According to r2SCAN meta-GGA, magnesium cadmium mercury selenide (MgCd$_{2}$Hg$_{2}$Se$_{5}$) in Imm2, orthorhombic has a crystallographic density D$_{x}$ of 6.071 g/cm³, an average nearest-neighbor distance of 2.638 angstrom, a lattice parameter a of 4.334 angstrom, a lattice parameter b of 4.335 angstrom, a c-axis lattice parameter of 30.43 angstrom and a ⟨d⟩ from the Se site to its 4 NNs of 2.649 angstrom. At the r2SCAN meta-GGA level, nickel silicide (NiSi) in P6$_{3}$/mmc, hexagonal shows a crystallographic density D$_{x}$ of 5.749 g/cm³, an average nearest-neighbor distance of 2.338 angstrom, a lattice parameter a of 3.485 angstrom, a c-axis lattice parameter of 4.766 angstrom and a ⟨d⟩ from the Si site to its 6 NNs of 2.338 angstrom. Experimentally, NiSi (B31 (MnP type), Pnma) has a density of 5.86 g/cm³. At the DFT (PBEsol) level, Zr3CuAu2Ga3Sn3 in P-1 shows a crystallographic density D$_{x}$ of 9.763 g/cm³, an average nearest-neighbor distance of 2.850 angstrom, a lattice parameter a of 5.788 angstrom, a lattice parameter b of 5.961 angstrom, a c-axis lattice parameter of 7.256 angstrom and a mean separation ⟨d⟩ between gold and its 12 closest neighbors of 2.977 angstrom. At the r2SCAN meta-GGA level, La2NiCu3 in Pmm2 shows a crystallographic density D$_{x}$ of 7.217 g/cm³, an average nearest-neighbor distance of 2.645 angstrom, a lattice parameter a of 3.887 angstrom, a lattice parameter b of 4.267 angstrom, a c-axis lattice parameter of 7.313 angstrom and a ⟨d⟩ from the Cu site to its 3 NNs of 2.455 angstrom. At the r2SCAN meta-GGA level, molybdenum indium gallium oxide (Mo$_{2}$InGaO$_{6}$) in Pm, monoclinic shows a crystallographic density D$_{x}$ of 6.068 g/cm³, an average nearest-neighbor distance of 1.984 angstrom, a lattice parameter a of 5.283 angstrom, a lattice parameter b of 3.215 angstrom, a c-axis lattice parameter of 7.651 angstrom and an angle β between the conventional lattice vectors a and c of 95.90 degrees. According to r2SCAN meta-GGA, cobalt palladium arsenide (CoPdAs) in F$\bar{4}$3m, cubic (remark: doubtful: a missing or small moment may come from starting with too little spin, or none) has a crystallographic density D$_{x}$ of 9.015 g/cm³, an average nearest-neighbor distance of 2.431 angstrom, a lattice parameter a of 5.615 angstrom and a ⟨d⟩ from the Co site to its 4 NNs of 2.431 angstrom. At the HSE06 hybrid DFT level, barium magnesium oxide (Ba$_{2}$MgO$_{3}$) in P$\bar{3}$m1, trigonal shows a crystallographic density D$_{x}$ of 5.723 g/cm³, an average nearest-neighbor distance of 2.517 angstrom, a lattice parameter a of 3.591 angstrom, a c-axis lattice parameter of 9.012 angstrom and a ⟨d⟩ from the Ba site to its 6 NNs of 2.673 angstrom. According to HSE06 hybrid DFT, c-Zr$_{3}$N$_{4}$ (under biaxial strain of -2% in the (001) plane) has a crystallographic density D$_{x}$ of 7.360 g/cm³, an average nearest-neighbor distance of 2.190 angstrom, a smallest first-neighbour distance of nitrogen of 2.185 angstrom, a distance from N to its farthest first-shell neighbor of 2.638 angstrom and a (001) out-of-plane strain of 1.287 %. As measured, unstrained Zr3N4 (cubic (c-Zr3N4), I-43d) has a density of 7.15 g/cm³. According to r²SCAN+rVV10, tin indium telluride (SnIn$_{4}$Te$_{7}$) in P$\bar{3}$m1, trigonal has a crystallographic density D$_{x}$ of 6.498 g/cm³, an average nearest-neighbor distance of 2.951 angstrom, a lattice parameter a of 4.277 angstrom, a c-axis lattice parameter of 23.73 angstrom and an avg. 1NN shell distance (Te site) of 3.036 angstrom. According to r2SCAN meta-GGA, Y2Sc2Sn2N in I4/mmm has a crystallographic density D$_{x}$ of 5.532 g/cm³, an average nearest-neighbor distance of 2.562 angstrom, a lattice parameter a of 4.440 angstrom, a c-axis lattice parameter of 15.81 angstrom and a ⟨d⟩ from the Sn site to its 9 NNs of 3.139 angstrom. At the r2SCAN meta-GGA level, Pb3Se4 in Pbam shows a crystallographic density D$_{x}$ of 7.263 g/cm³, an average nearest-neighbor distance of 2.844 angstrom, a lattice parameter a of 8.284 angstrom, a lattice parameter b of 12.16 angstrom, a c-axis lattice parameter of 4.255 angstrom and an avg. 1NN shell distance (Se site) of 3.017 angstrom. According to r2SCAN meta-GGA, calcium titanium boride (CaTiB$_{4}$) in P6/mmm, hexagonal has a crystallographic density D$_{x}$ of 3.568 g/cm³, an average nearest-neighbor distance of 2.051 angstrom, a lattice parameter a of 3.107 angstrom, a c-axis lattice parameter of 7.304 angstrom and a ⟨d⟩ from the Ti site to its 12 NNs of 2.383 angstrom. At the DFT (PBEsol) level, lanthanum carbide (La$_{3}$C) in R$\bar{3}$m, rhombohedral shows a crystallographic density D$_{x}$ of 6.461 g/cm³, an average nearest-neighbor distance of 2.832 angstrom, a lattice parameter a of 3.637 angstrom, a c-axis lattice parameter of 28.86 angstrom and an avg. 1NN shell distance (La site) of 3.381 angstrom. According to r2SCAN meta-GGA, the Y-Rh-Al compound YRh$_{3}$Al$_{2}$ in P6/mmm, hexagonal has a crystallographic density D$_{x}$ of 7.479 g/cm³, an average nearest-neighbor distance of 2.585 angstrom, a lattice parameter a of 5.590 angstrom, a c-axis lattice parameter of 3.705 angstrom and a ⟨d⟩ from the Rh site to its 8 NNs of 2.626 angstrom. At the r2SCAN meta-GGA level, HgSnBi2 in I-42d shows a crystallographic density D$_{x}$ of 7.940 g/cm³, an average nearest-neighbor distance of 2.918 angstrom, a lattice parameter a of 6.788 angstrom, a c-axis lattice parameter of 13.38 angstrom and a ⟨d⟩ from the Hg site to its 4 NNs of 2.909 angstrom. At the r²SCAN+D3(BJ) level, In$_{2}$Y$_{2}$SeS$_{5}$ in Cm, monoclinic shows a crystallographic density D$_{x}$ of 4.149 g/cm³, an average nearest-neighbor distance of 2.538 angstrom, a lattice parameter a of 19.73 angstrom, a lattice parameter b of 4.025 angstrom, a c-axis lattice parameter of 6.968 angstrom and an angle β between the conventional lattice vectors a and c of 110.7 degrees.